Simulation summary

Within r²SCAN, mullite-type Al5O6(BO3) is found to have a mean electron effective mass of 0.50 m_e.
MgAl2Se4 (P-42m) was studied in r2SCAN+rVV10, where its mean electron effective mass equals 0.28 m_e.
Cs2NaSb (cesium sodium antimonide) (P63/mmc) was studied in r2SCAN+rVV10, where its mean electron effective mass equals 0.20 m_e.
TmYO2(CN2) (P3m1) was studied in r²SCAN, where its mean electron effective mass equals 0.75 m_e.
Within r2SCAN+U+rVV10, (NH4)2Fe3(P2O7)2·2H2O (P21/c) is found to have a mean electron effective mass of 45.00 m_e.
FrPrSe4 (P4/nbm) was studied in r2SCAN+rVV10, where its mean electron effective mass equals 0.48 m_e.
Within r²SCAN, MnAlPa2O8 (manganese aluminum protactinium oxide) (C2/m) is found to have a mean electron effective mass of 2.50 m_e.
Within r²SCAN, Na2Mg2RuH8 (sodium magnesium ruthenium hydride) (Pbam) is found to have a mean electron effective mass of 0.81 m_e.
Within r²SCAN, AsP2BrO8 (C2/m) is found to have a mean electron effective mass of 0.59 m_e.
Within r2SCAN+U, Li2VF4 (Imma) is found to have a mean electron effective mass of 0.71 m_e.
Within r²SCAN, K2SiN2 (Ibam) is found to have a mean electron effective mass of 0.42 m_e.
Within r²SCAN, ScIn2F5 (scandium indium fluoride) (C2/c) is found to have a mean electron effective mass of 0.55 m_e.